Computed values

r2SCAN predicts that the (221) surface of Heusler Fe2TiSn [Fm-3m] has an E<sub>surf</sub> of 1.89 J m⁻².
r2SCAN gives the (321) facet of BiNb<sub>3</sub> [Pm-3n] an E<sub>surf</sub> of 1.89 J m⁻².
r2SCAN gives the (100) facet of HfN<sub>4</sub>Zr<sub>2</sub> [Pnma] (remark: may be polar) an E<sub>surf</sub> of 1.78 J m⁻².
r2SCAN+rVV10 gives the (11-20) facet of Pb<sub>2</sub>PoTe [R-3m] an E<sub>surf</sub> of 0.42 J m⁻².
r2SCAN predicts that the (211) surface of SrCaGa4O8 [Imm2] has an E<sub>surf</sub> of 1.25 J m⁻².
r2SCAN gives the (012) facet of BCFe<sub>6</sub> [Pmc2<sub>1</sub>] an E<sub>surf</sub> of 2.48 J m⁻².
r2SCAN+rVV10 predicts that the (011) surface of Dy2Se2S [Immm] has an E<sub>surf</sub> of 0.55 J m⁻².
r2SCAN predicts that the (101) facet of Ge<sub>2</sub>OZr<sub>6</sub> [P4/mnc] has an E<sub>surf</sub> of 1.40 J m⁻².
r2SCAN+rVV10 gives the (011) surface of C6O3N6 [P21] an E<sub>surf</sub> of 0.14 J m⁻².
r2SCAN+rVV10 gives the (001) facet of Bi<sub>10</sub>Ca<sub>2</sub>O<sub>17</sub> [P1] an E<sub>surf</sub> of 0.21 J m⁻².
r2SCAN predicts that the (11-23) surface of Mg3In2Se6 [R3] has an E<sub>surf</sub> of 0.48 J m⁻².
r2SCAN+rVV10 predicts that the (011) surface of K2CuTaSe4 [Fddd] has an E<sub>surf</sub> of 0.23 J m⁻².
r2SCAN gives the (001) facet of La<sub>2</sub>MgO<sub>12</sub>Sr<sub>2</sub>Zr<sub>3</sub> [P1] an E<sub>surf</sub> of 1.26 J m⁻².
r2SCAN predicts that the (21-30) surface of La3CSb [P63/mmc] has an E<sub>surf</sub> of 0.63 J m⁻².
r2SCAN predicts that a (150)-oriented surface of ErNiAl4 [No. 63] (spin polarisation off) has an E<sub>surf</sub> of 1.55 J m⁻².
r2SCAN gives the (01-12) facet of CuF<sub>6</sub>Li<sub>3</sub> [R-3] an E<sub>surf</sub> of 0.47 J m⁻².
r2SCAN gives the (201) facet of Fe<sub>7</sub>Ni<sub>3</sub> [C2/m] an E<sub>surf</sub> of 2.37 J m⁻².
r2SCAN predicts that the (11-1) facet of Ca<sub>2</sub>NbO<sub>6</sub>Sc [P2<sub>1</sub>/c] has an E<sub>surf</sub> of 1.34 J m⁻².
r2SCAN gives the (10-12) facet of AlFe<sub>3</sub>Zr<sub>2</sub> [P6<sub>3</sub>/mmc] an E<sub>surf</sub> of 2.26 J m⁻².
r2SCAN gives the (041) surface of Zr2CuSi4 [Cmcm] an E<sub>surf</sub> of 1.74 J m⁻².
r2SCAN gives the (411) facet of Ni<sub>6</sub>PbY<sub>12</sub> [Im-3] an E<sub>surf</sub> of 1.24 J m⁻².
r2SCAN+rVV10 predicts that the (11-2) facet of CdCu<sub>2</sub>GeS<sub>3</sub>Te [Cm] has an E<sub>surf</sub> of 0.60 J m⁻².
r2SCAN gives the (311) facet of Al<sub>2</sub>Th [Fd-3m] an E<sub>surf</sub> of 1.29 J m⁻².
r2SCAN predicts that the (301) surface of NaMg4Sn2 [P42/mnm] has an E<sub>surf</sub> of 0.63 J m⁻².